Computed values

| Formula | Space group | System | Theory | Remark | Result |
|---|---|---|---|---|---|
| GeF2 | P212121 | Cu substituting for Ge, 1 in 8 | r²SCAN+rVV10 | - | ΔE_sub 1.87 eV |
| AlB3N4 | R3m | (11-20) surface, 5.4 Å film | DFT (r2SCAN) | - | ionization potential (IP) 5.65 eV |
| VCo3 | Pm-3m | Sb substituting for Co, 1 in 24 | hybrid DFT (HSE06) | - | ΔE_sub 0.20 eV |
| ordered AlAs0.8Sb0.2 | Imm2 | neutral lithium at an interstitial site (Li(i)), 30-atom cell, from the pure elements | hybrid DFT (HSE06) | - | ΔE_f 0.56 eV |
| FeCu3O6 | Cmmm | - | r²SCAN+rVV10 | not the ground state | density of states N(E) averaged over approximately E_F ± 0.4 eV 0.389 states/eV per atom; spin polarization near the Fermi level 4.59 %; largest on-site spin moment 3.087 μ_B |
| Sr3PtAl3Sn2 | P-62m | - | DFT (r2SCAN) | - | crystallographic density D_x 5.661 g/cm³; mean nearest-neighbour (NN) spacing 2.955 Å; lattice parameter a 7.556 Å; c lattice constant 4.605 Å; average distance from Al to its 6 nearest neighbors 2.886 Å |
| Ti5Mn4Co | P4/mmm | (110)-oriented surface, 4.2 Å film | r²SCAN+rVV10 | doubtful: it includes the strain energy of another functional's geometry | surface energy 2.22 J/m² |
| rock-salt GaTe | Fm-3m | (001) surface, 8.7 Å film | hybrid DFT (HSE06) | doubtful: it includes the strain energy of another functional's geometry | surface energy 0.21 J/m² |
| HfTe5 | - | atomically thin sheet | hybrid DFT (HSE06) | - | lattice parameter a 3.970 Å; b 14.18 Å; vertical distance between the top and bottom atoms 4.017 Å |
| FeTeO3F | P21/c | (001) surface, 12.3 Å film | r²SCAN+rVV10 | not the ground state | net magnetic moment μ 0.83 μB/atom |
| TiIrCoAl | P4mm | (110)-oriented surface, 10.6 Å film | DFT (r2SCAN) | - | work function 4.60 eV |
| Ba3Sr3As4P2 | P-62m | - | DFT (r2SCAN) | - | lattice parameter a 8.413 Å; c lattice constant 6.419 Å |
| ordered GeS0.2Se0.6Te0.2 | R3m | tin on the germanium site (Sn(Ge)) (next to 3 S), 1 in 20 | PET-MAD-S 1.6 (machine-learned potential) | - | ΔE_sub -0.55 eV |
| LaAuSb | P63/mmc | - | BLYP | - | computed ε(lowest unoccupied) − ε(highest occupied) 0.000 eV |
| L12 VPd3 | - | bismuth on the vanadium site (Bi(V)), 1 in 8 | hybrid DFT (HSE06) | not the ground state; doubtful: the run may have ended in a false, metastable or unconverged electronic or spin state | density of states N(E) averaged over approximately E_F ± 0.4 eV 0.396 states/eV per atom; spin polarization near the Fermi level 28.97 %; net spin magnetisation per cell 12.45 μ_B; largest on-site spin moment 2.045 μ_B |
| Ca6SeTe2S3 | C2 | - | PBEsol+D3(BJ) | - | computed energy gap 1.53 eV |
| Sr2ZrAlO6 | Fm-3m | neutral Zr vacancy, 40-atom cell | DFT (r2SCAN) | - | density of states N(E) averaged over approximately E_F ± 0.4 eV 0.809 states/eV per atom |
| MgPdCuO4 | Imma | neutral copper vacancy (V(Cu)), 28-atom cell | DFT (PBEsol) | doubtful: the moment doesn't fit the electron count, so bands are partly filled on this k-mesh | net spin magnetisation per cell 1.312 μ_B; largest on-site spin moment 0.551 μ_B |
| La3In2 | - | (010) thin film, about 7 Å thick, with Ga for the outermost In | hybrid DFT (HSE06) | - | computed energy gap 0.00 eV |
| RhNiCu4 | P4/mmm | - | PBEsol+DMFT | - | maximum long-time d-shell magnetic moment in the paramagnetic phase 0.236 μ_B; largest instantaneous d-shell moment m_inst 1.182 μ_B; quasiparticle mass enhancement factor m*/m_b 1.396 |
| La5In3 | I4/mcm | - | DFT (PBEsol) | - | frequency of the lowest Γ-point optical mode (negative values denote imaginary frequencies) 37.87 cm^-1 |
| Zr4SnSe5Te5 | P3m1 | neutral selenium vacancy (V(Se)) (site 1 of 5), 45-atom cell, from the pure elements | SevenNet-0 (machine-learned potential) | doubtful: it includes the strain energy of another functional's geometry | ΔE_f 2.64 eV |
| Sb3Te2Se2 | C2/m | sulfur on the tellurium site (S(Te)), 8.33% S | DFT (r2SCAN) | doubtful: the cells may differ in a second way, such as a distortion that only some of them made, so their differences needn't come from the stated change | density of states N(E) averaged over approximately E_F ± 0.4 eV 0.295 states/eV per atom |
| Na2NiGaF7 | Imma | zinc on the sodium site (Zn(Na)) (site 1 of 2), 1 in 8 | PBEsol+DMFT | not the ground state | maximum long-time d-shell magnetic moment in the paramagnetic phase 1.946 μ_B; largest instantaneous d-shell moment m_inst 1.960 μ_B |